crystal & symmetry & functional & average electron effective mass [m0] \\
\hline
InAl$_{2}$B$_{2}$N$_{5}$ & R3m & LDA & 0.52 \\